{"compound": "bixbyite Y₂O₃", "system": "point defect Bi_{Y}, q = -2, 6-fold coordinated Y site, host Y–O bond lengths 2.25–2.33 Å", "method": "r²SCAN", "remark": "such values missed their lab check, which had only other elements", "Y 3d binding energy shift from the defect-free crystal in the initial-state approximation, for one atom 3.4 Å from the defect centre (lower value of 2 site types at this distance) [eV]": -0.57, "mean Y 3d BE shift vs. defect-free bulk in the initial-state approximation (2 atoms 3.4 Å from the defect centre, higher-valued of 2 groups at this distance) [eV]": -0.47, "initial-state Y 3d BE shift vs. pristine bulk (one atom, 3.5 Å from defect center) [eV]": -0.53, "ΔEB(Y 3d) relative to the perfect crystal (initial state, mean of 2 atoms 3.6 Å from the defect centre) [eV]": -0.56, "initial-state Y 3d BE shift vs. pristine bulk (one atom, 3.7 Å from defect center) [eV]": -0.74, "initial-state Y 3d BE shift vs. pristine bulk (one atom, 4.0 Å from defect center) [eV]": -0.63}